Simulation summary

Task: estimate the r²SCAN+rVV10 result for iPrOH adsorbed on bare α-quartz SiO2(0001), closed by siloxane bridges (molecularly adsorbed at 0.70 per nm²).
Answer: shortest nonbonded distance from adsorbate H to surface O 2.34 Å

Q: What does r²SCAN+rVV10 give for Co(acac)3 adsorbed on hydroxylated α-Al2O3(0001), with 15.3 bridging OH per nm² (coverage 0.73 per nm², intact)?
A: The shortest nonbonded distance from adsorbate H to surface O is 2.11 Å.